DFT results

reaction Ru(tmm)(CO)3(g) + 3 [AlH(CH3)2]2(g) → RuAl6(s) + CH3C(CH2)CH3(g) + 3 CO(g) + 2 H2(g) + 12 CH3(g), tmm: trimethylenemethane | ωB97M-V with measured sublimation enthalpies and rev-vdW-DF2's formation energy of the solid (remark: this method missed its lab check) | heat of reaction at 298 K (ΔH): 20.81 eV
the reaction MoF5(g) + 13/2 SiH2Cl2(g) → MoSi2(s) + 13/4 SiCl4(g) + 5/4 SiF4(g) + 13/2 H2(g) | ωB97M-V with measured sublimation enthalpies and rev-vdW-DF2's formation energy of the solid (remark: this method missed its lab check) | heat of reaction at 298 K (ΔH): -9.08 eV
reaction 2 NiCp2(g) + 1/2 Si2Cl6(g) + 7/2 H2(g) → Ni2Si(s) + 4 CpH(g) + 3 HCl(g) | ωB97M-V with measured sublimation enthalpies and rev-vdW-DF2's formation energy of the solid (remark: this method missed its lab check) | heat of reaction at 298 K (ΔH): -1.00 eV
the reaction Cu(hfac)2(g) + 2 [AlCl3]2(g) + 4 H2(g) → CuAl2(s) + 2 Al(hfac)Cl2(g) + 8 HCl(g), hfac: hexafluoroacetylacetonate | ωB97M-V with measured sublimation enthalpies and rev-vdW-DF2's formation energy of the solid (remark: this method missed its lab check) | heat of reaction at 298 K (ΔH): 5.66 eV
reaction Ir(CH2CHCH2)3(g) → Ir(s) + 2 CH2CCH2(g) + 3/2 C2H2(g) + 2 H2(g) | ωB97M(2) with measured sublimation enthalpies (remark: the same calculation in ωB97M-V missed its lab check) | heat of reaction at 298 K (ΔH): 5.88 eV
reaction Ti(N(CH3)2)3Cp(g) + 2 Al(CH3)2Cl(g) + 15/2 H2(g) → TiAl(s) + Al(CH3)Cl2(g) + 3 HCN(g) + 11 CH4(g) | ωB97M(2) with measured sublimation enthalpies and rev-vdW-DF2's formation energy of the solid (remark: the same calculation in ωB97M-V missed its lab check) | heat of reaction at 298 K (ΔH): -3.21 eV
reaction 3 Ir(acac)(CO)2(g) + 10 SiH3Cl(g) → Ir3Si5(s) + 3 CH3C(O)CHCCH2(g) + 5 SiCl2(g) + 3/2 CO2(g) + 9/2 CO(g) + 15 H2(g) + 3/2 H2O(g), acac: acetylacetonate | CCSD(T) with measured sublimation enthalpies and rev-vdW-DF2's formation energy of the solid | heat of reaction at 298 K (ΔH): 7.96 eV
reaction Ru(CH3)Cp(CO)2(g) + 6 HCOOH(g) → Ru(s) + 14 CO(g) + 10 H2(g) | ωB97M(2) with measured sublimation enthalpies (remark: the same calculation in ωB97M-V missed its lab check) | heat of reaction at 298 K (ΔH): 10.12 eV
reaction 3 Ni(acac)2(g) + AlCl3(g) + 9/2 H2(g) → Ni3Al(s) + 6 CH3CCC(CH3)O(g) + 3 HCl(g) + 6 H2O(g), acac: acetylacetonate | ωB97M-V with measured sublimation enthalpies and rev-vdW-DF2's formation energy of the solid (remark: this method missed its lab check) | heat of reaction at 298 K (ΔH): 11.03 eV
reaction Mo(C6H6)(CO)3(g) + 3/2 O2(g) → Mo(s) + C6H6(g) + 3 CO2(g) | CCSD(T) with measured sublimation enthalpies | heat of reaction at 298 K (ΔH): -7.97 eV
the reaction Ni(tmeda)Cl2(g) + Si3H8(g) → NiSi2(s) + tmeda(g) + SiCl2(g) + 4 H2(g), tmeda: tetramethylethylenediamine | ωB97M(2) with measured sublimation enthalpies and rev-vdW-DF2's formation energy of the solid (remark: the same calculation in ωB97M-V missed its lab check) | heat of reaction at 298 K (ΔH): -0.34 eV
the reaction Co(acac)3(g) + 2 Si2Cl6(g) + 3/2 H2(g) → CoSi(s) + 3 SiCl4(g) + 6 C2H4(g) + 3 CO2(g), acac: acetylacetonate | ωB97M(2) with measured sublimation enthalpies and rev-vdW-DF2's formation energy of the solid (remark: the same calculation in ωB97M-V missed its lab check) | heat of reaction at 298 K (ΔH): 2.17 eV
the reaction Co(acac)3(g) + 2 SiH2Cl2(g) → CoSi2(s) + 2 CH3CCH(g) + 3 CH2CO(g) + 3 CO(g) + 7/2 H2(g) + 4 HCl(g), acac: acetylacetonate | ωB97M-V with measured sublimation enthalpies and rev-vdW-DF2's formation energy of the solid (remark: this method missed its lab check) | heat of reaction at 298 K (ΔH): 12.33 eV
reaction of gaseous WCl5 with 9/2 SiH3CH3(g) to give solid WSi2, 5/2 SiCl2(g), 27/4 H2(g) and 9/2 CH3(g) | ωB97M-V with measured sublimation enthalpies and rev-vdW-DF2's formation energy of the solid (remark: this method missed its lab check) | heat of reaction at 298 K (ΔH): 7.75 eV
reaction Rh(acac)3(g) + 3/2 Al(CH3)3(g) → Rh(s) + 3/2 Al(acac)(CH3)2(g) + 3/2 Hacac(g) + 3/4 C2H4(g), Hacac: acetylacetone (enol), acac: acetylacetonate | ωB97M(2) with measured sublimation enthalpies (remark: the same calculation in ωB97M-V missed its lab check) | heat of reaction at 298 K (ΔH): -3.07 eV
reaction Ni(CH2CHCH2)2(g) → Ni(s) + CH3CHCH2(g) + CH2CCH2(g) | ωB97M-V with measured sublimation enthalpies (remark: this method missed its lab check) | heat of reaction at 298 K (ΔH): -0.54 eV
reaction Ta(N(CH3)2)5(g) + 3 Al(CH3)3(g) → Al3Ta(s) + 5 CH3NCH2(g) + 2 C2H6(g) + 5 CH4(g) | ωB97M(2) with measured sublimation enthalpies and rev-vdW-DF2's formation energy of the solid (remark: the same calculation in ωB97M-V missed its lab check) | heat of reaction at 298 K (ΔH): 1.65 eV
net ALD reaction TiCl4(g) + 4 SiH3CH3(g) → TiSi2(s) + 4 CH4(g) + 4 H2(g) + 2 SiCl2(g) | ωB97M(2) with measured sublimation enthalpies and rev-vdW-DF2's formation energy of the solid (remark: the same calculation in ωB97M-V missed its lab check) | heat of reaction at 298 K (ΔH): 1.21 eV
reaction Ni(CH2CHCH2)Cp(g) + 1.089 AlH(CH3)2(g) → NiAl(s) + 0.08929 AlCp(g) + 1.946 CpH(g) + 11/4 H2(g) | ωB97M-V with measured sublimation enthalpies and rev-vdW-DF2's formation energy of the solid (remark: this method missed its lab check) | heat of reaction at 298 K (ΔH): -1.41 eV
the reaction RuH2(PF3)4(g) + Al(CH3)3(g) + 1/2 H2(g) → RuAl(s) + 4 PF3(g) + 3 CH4(g) | CCSD(T) with measured sublimation enthalpies and rev-vdW-DF2's formation energy of the solid | heat of reaction at 298 K (ΔH): -0.70 eV
the reaction Pt(acac)2(g) + SiH3CH3(g) → PtSi(s) + 2 CH3C(O)CHCCH2(g) + HCHO(g) + 2 H2(g) + H2O(g), acac: acetylacetonate | ωB97M(2) with measured sublimation enthalpies and rev-vdW-DF2's formation energy of the solid (remark: the same calculation in ωB97M-V missed its lab check) | heat of reaction at 298 K (ΔH): 2.52 eV
reaction 2 Co(CO)4(g) + 1/2 Si2Cl6(g) + 3/2 H2(g) → Co2Si(s) + 8 CO(g) + 3 HCl(g) | ωB97M(2) with measured sublimation enthalpies and rev-vdW-DF2's formation energy of the solid (remark: the same calculation in ωB97M-V missed its lab check) | heat of reaction at 298 K (ΔH): 6.66 eV
reaction TaCp(CO)4(g) + 2 SiH4(g) → TaSi2(s) + 5/2 C2H2(g) + 4 CO(g) + 4 H2(g) | ωB97M-V with measured sublimation enthalpies and rev-vdW-DF2's formation energy of the solid (remark: this method missed its lab check) | heat of reaction at 298 K (ΔH): 5.08 eV
reaction Ni(dmap)2(g) + SiH2Cl2(g) → NiSi(s) + 2 CH3N(CH3)CH2C(CH3)O(g) + H2(g) + 2 HCl(g), dmap: 1-dimethylamino-2-propoxide | ωB97M(2) with measured sublimation enthalpies and rev-vdW-DF2's formation energy of the solid (remark: the same calculation in ωB97M-V missed its lab check) | heat of reaction at 298 K (ΔH): 2.00 eV